Calculated properties

formula & case & functional & remark & BE(Si 2p3/2) relative to the Fermi edge with single-line experimental calibration [eV] \\
\hline
bare (111)-oriented aluminum surface & Si atom (in C3H9Si; bonded to 3 C, and to Al of the surface) of the adsorbed product of the step SiMe3(NMe2) → SiMe3* + NMe2*, θ = 0.91 nm⁻² & RPBE ΔSCF on r²SCAN+rVV10 geometries & its lab check passed, but had no case like this; the product may have lower forms & 99.34 \\